First-principles data

PBEsol run on ordered W0.75Mo0.25C (space group Imm2), (100)-oriented surface, d_slab = 7.2 Å (remark: doubtful) finished: electronic DOS in a window of about ±0.2 eV centered on the Fermi energy = 0.376 states/eV per atom
HSE06 run on alpha-cerium dicarbide, (110)-oriented surface, d_slab = 15.7 Å finished: electronic DOS in a window of about ±0.2 eV centered on the Fermi energy = 0.612 states/eV per atom